DFT results

We ran PBE0-D3(BJ) on the gas-phase reaction Cu(nacnac)(C2Me2) → Cu(nacnac) + butyne (C2Me2: 2-butyne, butyne: 2-butyne, nacnac: N,N'-dimethyl-2,4-pentanediiminato) (remark: this method missed its lab check) and found that its DH_298 (bond dissociation enthalpy) is 124.5 kJ mol⁻¹ and its ΔS of reaction at T = 298 K and p = 1 bar is 173 J/(mol K).

We ran DFT (r2SCAN) on an O atom (bonded to 1 In and 3 Zn; 3.40 Å from the defect) at an O vacancy holding one H (charge +1; as H on metal; the missing O was bonded to 2 In and 1 Zn; nearest metals Zn at 1.8 Å, In at 2.1 Å, Zn at 2.7 Å, In at 2.7 Å and Zn at 2.9 Å) in amorphous In-Zn oxide (In:Zn = 1:3) (remark: such values missed their lab check; a learned potential made the glass; includes a lasting rearrangement of the glass) and found that its nuclear quadrupole coupling constant C_Q of ¹⁷O is 3.19 MHz and its EFG asymmetry parameter η is 0.49.

We ran PBE0-D3(BJ)//ωB97X-D3(BJ) on the electron-attachment-induced fragmentation of vapor-phase SiH$_{2}$FCl into SiHFCl⁻ and neutral H (remark: not checked against measurements) and found that its thermochemical reaction threshold ΔE(0 K) is 1.82 eV.

We ran RPBE on a 4-atom Zn cluster on Ru(0001) (lowest form found, unreacted with the surface) (remark: the same calculation in r2SCAN+rVV10 missed its lab check; a larger cell may hold a lower, longer shape) and found that its E$_{b}$/n relative to isolated adatoms (positive = attractive) is 0.01 eV, its E$_{detach}$ (one atom to an isolated adatom) is 0.04 eV, its E$_{form}$ per atom (vs. bulk metal) is -0.50 eV, its E$_{bind}$ per atom, free-atom reference (positive = stable) is 1.24 eV and its energy cost of dividing into two surface-bound clusters with 2 and 2 atoms is 0.13 eV.

When Tm-doped polar orthorhombic ZrO$_{2}$ (Pca2₁) with Tm on 12.5% of cation sites and charge-compensating vacancies on 3.12% of O sites (stress-free, one quasi-random Zr28Tm4O62 cell) is calculated with DFT (LDA) (remark: not checked against measurements; the polar phase is strongly distorted), the average high-frequency dielectric constant ε$_{∞}$ is 5.32.

We ran G0W0@r2SCAN + r2SCAN relaxation energies on Au incorporated on the Zr sublattice (Au$_{\mathrm{Zr}}$) in monoclinic ZrO$_{2}$ (#14) (remark: spin-orbit coupling matters here, and is left out; less sure for a partly filled d or f shell; the host's gap may be too narrow; not converged with the cell's size; not checked against measurements) and found that its (-/+) transition level above the valence band is 1.26 eV.

When the band of the Si-O stretch of OH bonded to Si (mixed with the bend of OH bonded to Si; motion of the slab's own bonds; 2 modes per cell) at the reacting site before the step Mo(CO)6 → Mo(CO)5* + CO on α-cristobalite SiO2(101) with 4.9 single silanols per nm² (1.6 nm² cell) is calculated with r2SCAN+rVV10 (remark: not checked against measurements), the out-of-plane IR intensity per cell is 290 km/mol.

When Si-O bond breaking by acid hydrolysis (H$_{3}$O⁺, aqueous) in the Si(OSiH$_{3}$)$_{2}$(OH)-OSiH$_{3}$ cluster model of SiO$_{2}$ (3 further explicit waters, etchant at 1 mol/L, associative path) is calculated with PBE0-D3(BJ)/SMD//B3LYP-D4 (remark: this method missed its lab check; a structure keeps a stray imaginary mode; probably too high, as the hydronium must stay beside the bond), the Gibbs free energy of the second intermediate (adduct) relative to the separated reactants at 25 °C is 82.4 kJ mol⁻¹.

When interstitial Ga (Ga$_{\mathrm{i}}$) in wurtzite GaN (charge +1, atom: Ga with 3 N at 1.90 to 2.10 Å and 6 Ga at 2.25 to 2.71 Å, part of the defect) is calculated with DFT (r2SCAN), the net Bader charge on Ga in the ground state is 0.78 e and the defect-induced change in the Bader charge on gallium is -0.83 e.

We ran ωB97M-V without VV10//ωB97X-D3(BJ) on gaseous RuF3(NH2) (name: amidotrifluororuthenium) (remark: a ground state's spin is unsure) and found that its molecular dipole moment is 4.61 D.

When an O atom (bonded to 1 Ga and 2 Zn; 3.42 Å from the defect) at interstitial H (charge -1; as a hydroxyl; nearest metals Ga at 2.2 Å, Zn at 2.4 Å, Ga at 2.4 Å, In at 2.9 Å and Ga at 3.0 Å) in amorphous InGaZnO4 is calculated with DFT (r2SCAN) (remark: not checked against measurements; a learned potential made the glass; metals trap two of the electrons, and in HSE06 such forms are almost never as stable as charge +1; includes a lasting rearrangement of the glass; without the cell's charged background, about 0.2 eV higher per unit of positive charge; with the core hole its sign may differ), the initial-state chemical shift of the O 1s binding energy from its mean in the defect-free film is -0.34 eV and the change in the atom's initial-state O 1s binding energy on introducing the defect is -0.13 eV.

When CH2CHCH adsorbed on Si-terminated PtSi(011) (axes b < a < c) is calculated with optB88-vdW//rev-vdW-DF2 (remark: the same calculation in rev-vdW-DF2 missed its lab check), the formation energy referenced to gas-phase CH$_{4}$ and H$_{2}$ is 1.95 eV.

We ran ωB97M-V//ωB97X-D3(BJ) on the gas-phase reaction WCl$_{4}$(NH$_{2}$)⁻ → WCl$_{3}$(NH$_{2}$) + Cl⁻ (remark: not checked against measurements) and found that its dissociation energy D_0 is 2.79 eV.

When the reaction O-H* + Ti(OiPr)4 → O-Ti(OiPr)3* + iPrOH (first ligand exchange) on hydroxylated monoclinic HfO$_{2}$(001) surface with a bridging OH density of 7.6 nm⁻² (1.06 nm² cell) is calculated with ωB97M-V//r2SCAN+rVV10 (remark: r2SCAN+rVV10 missed its lab check on barriers; a lower path may exist), the overall energy barrier including desorption (largest rise from any state to a later one) is 0.71 eV.

When the gas-phase reaction TiCl(OMe)3 → TiCl(OMe)2 + OMe is calculated with ωB97M-V//PBE0-D3(BJ) (remark: not checked against measurements; unsure, as CCSD(T) disagrees), the DH_298 (bond dissociation enthalpy) is 369.7 kJ mol⁻¹, the free energy change ΔG for the reaction at 298 K, 1 bar is 315 kJ mol⁻¹, the free energy change ΔG for the reaction at 500 K, 1 bar is 276 kJ mol⁻¹ and the free energy change ΔG for the reaction at 700 K, 1 bar is 236 kJ mol⁻¹.

We ran ωB97M-V//ωB97X-D3(BJ) on the gas-phase reaction HfCp2Cl2 + SiH(OSiH3)3 → Hf(Si(OSiH3)3)CpCl2 + CpH (second reactant: a molecular model of a hydride; surface modeled: silica) and found that its Eckart tunneling correction factor for the highest transition state at 100 °C is 1, its Eckart tunneling correction factor for the highest transition state at 200 °C is 1, its Eckart tunneling correction factor for the highest transition state at 300 °C is 1 and its Eckart tunneling correction factor for the highest transition state at 400 °C is 1.

When Si–Si bond oxidation in SiH$_{2}$(SiH$_{3}$)-SiH$_{3}$ (Si cluster model) by aqueous ClO⁻ (3 further explicit waters, etchant at 1 mol/L, multistep oxidation) is calculated with DLPNO-CCSD(T)/CBS//B3LYP-D4 plus ωB97M-V/SMD solvation (remark: this method missed its lab check), the Gibbs energy of activation at 25 °C taken as the largest increase from the reactants or any preceding minimum is 63.4 kJ mol⁻¹ and the log10 of the pseudo-first-order Eyring rate constant per bond in s⁻¹ at 25 °C and 1 mol/L etchant is 1.7.

When the first intermediate in the aqueous cleavage of the Sn-O bond of Sn(OH)3-OIn(OH)2(H2O) (a cluster model of an oxide of In, Ga, Zn or Sn, such as IGZO or ITO) by HF2⁻ (3 further explicit waters, etchant at 1 mol/L, a path on which the metal first binds the new group; at this point: with the bond whole and a new group other than water on the metal) is calculated with ωB97M-V/SMD//B3LYP-D4, the Wiberg bond order (WBO) of the tin–oxygen bond to the leaving group is 0.38, the partial charge on the central Sn from IAO population analysis is 1.97 e, the leaving O atom charge (IAO) is -0.89 e and the Wiberg bond order (WBO) of the new tin–fluorine bond is 0.43.

We ran r2SCAN with HSE06 band edges + a polaron self-interaction correction on Li incorporated on the Al sublattice (Li$_{\mathrm{Al}}$) in alpha-Al$_{2}$O$_{3}$ (#167) (remark: the host's gap may be too narrow) and found that its (2-/-) double acceptor level above the valence band is 2.43 eV and its (2-/-) double acceptor level below the conduction band is 5.68 eV.

When atomic iodine on the aluminum-terminated (110) face of γ-TiAl is calculated with rev-vdW-DF2 (remark: this method missed its lab check), the chemisorption or physisorption energy (negative if bound) is -2.59 eV and the formation energy referenced to gas-phase HI and H$_{2}$ is -1.46 eV.

We ran scalar-relativistic MP2 on a free pair of neutral argon and technetium atoms (lowest electronic state found, relative to the separate atoms) (remark: not checked against measurements) and found that its interaction energy at a separation of 1.3 Å is 34.43 eV, its interaction energy at a separation of 1.4 Å is 23.26 eV, its interaction energy at a separation of 1.5 Å is 15.80 eV, its interaction energy at a separation of 1.6 Å is 10.78 eV, its interaction energy at a separation of 1.8 Å is 5.529 eV and its interaction energy at a separation of 2 Å is 2.778 eV.

When polar orthorhombic (Pca21) ZrO2 with Zn on 3.12% of the cation sites and compensating vacancies on 1.56% of the O sites (stress-free, one quasi-random Zr31ZnO63 cell) is calculated with hybrid DFT (HSE06) (remark: not checked against measurements), the a is 5.263 Å, the lattice parameter b is 5.056 Å and the c lattice parameter is 5.094 Å.

We ran harmonic transition-state theory on optB88-vdW//rev-vdW-DF2 on CH$_{2}$CH(CH$_{2}$)O* dissociation to CH$_{2}$CHCH$_{2}$* + O* at the (110) surface of molybdenum (remark: the same calculation in rev-vdW-DF2 missed its lab check on barriers) and found that its log10 of the forward rate constant in s⁻¹ at 200 °C is 12.5, its log10 of the forward rate constant in s⁻¹ at 300 °C is 12.6, its log10 of the forward rate constant in s⁻¹ at 400 °C is 12.7 and its lg(k$_{rev}$/s⁻¹) at 300 °C, site-normalised, unit coverages is -4.6.

We ran ωB97M-V//ωB97X-D3(BJ) on the encounter complex of Ni(CO)$_{3}$ and CH$_{3}$OH en route to the oxidative-addition product NiH(CH$_{3}$O)(CO)$_{3}$ in the gas phase (singlet) (remark: not checked against measurements) and found that its relative enthalpy ΔH at 298 K (isolated reactants taken as zero) is -24.3 kJ mol⁻¹.

When the hcp Ru(0001) / 7 atomic planes of N-terminated rock-salt TiN(111) / bcc Mo(110) junction (listed from the bottom up, matched at 15:12:14 surface cells, strained by up to 3.8%, each crystal's close-packed rows turned from the last one's by 19° then 0°) is calculated with DFT (r2SCAN) (remark: an idealized interface), the interlayer gap between the lower Ru and the TiN is 1.78 Å, the minimum Ru-N distance at the interface between the lower Ru and the TiN is 1.98 Å and the minimum Ru-Ti distance at the interface between the lower Ru and the TiN is 2.86 Å.

When wurtzite AlN with 8.33% Cr on the cation sublattice (stress-free, one quasi-random Al44Cr4N48 cell) is calculated with r2SCAN+rVV10 (remark: not checked against measurements), the a is 3.126 Å and the c lattice parameter is 4.953 Å.

We ran CCSD(T)//ωB97X-D3(BJ) on the gas-phase dissociative ionization e⁻ + Nb(NtBu) → Nb⁺ + NtBu + 2 e⁻ (remark: not checked against measurements; a large triples correction; an atom's spin-orbit lowering may be too small) and found that its thermochemical reaction threshold ΔE(0 K) is 12.30 eV.

When gaseous AlH3(NH2Me) is calculated with PBE0-D3(BJ), the dipole moment μ is 5.40 D, the energy of the highest occupied molecular orbital is -7.39 eV, the calculated E$_{LUMO}$ − E$_{HOMO}$ is 6.64 eV, the E$_{ZPE}$ is 230.8 kJ mol⁻¹, the standard absolute molar entropy, 298 K is 309 J/(mol K) and the strongest infrared absorption peak, harmonic wavenumber is 1830 cm⁻¹.

We ran scalar-relativistic LDA on a free pair of neutral boron and technetium atoms (lowest electronic state found, relative to the separate atoms) (remark: not checked against measurements) and found that its interaction energy at a separation of 1.5 Å is -4.599 eV.

When the clean (10-10) surface of AlN following HCl adsorption to a coverage of 6.5 molecules/nm² (0.93 nm² cell) is calculated with r2SCAN+rVV10 (remark: from a provisional projection), the mean ICOHP per Cl–Al bond, added Cl with 1 Al neighbours is -7.44 eV and the average covalent bond order ICOBI between Cl and Al for newly added Cl bonded to 1 Al is 0.86.

When an O atom (bonded to 1 Ga and 3 Zn; 3.82 Å from the defect) at interstitial H (charge +1; as a hydroxyl; nearest metals Zn at 2.3 Å, Zn at 2.4 Å, Zn at 2.5 Å, Zn at 2.7 Å and Zn at 3.0 Å) in amorphous gallium zinc oxide with an atomic Ga:Zn ratio of 1:5 is calculated with HSE06 on r2SCAN geometries (remark: such values missed their lab check; a learned potential made the glass), the nuclear quadrupole coupling constant C_Q of ¹⁷O is 3.51 MHz.

We ran RPBE ΔSCF on r2SCAN+rVV10 geometries on an N atom (bonded to 2 C and Si, and to Ru of the surface; one of 2 alike) of intact adsorbed SiH2(NMe2)2 on bare RuAl(110) (coverage 1.00 per nm²) (remark: its lab check passed, but had no case like this; at best metastable, as a reacted form is lower) and found that its N 1s core-level binding energy (CLBE, Fermi-level reference, aligned to one measured peak) is 398.30 eV.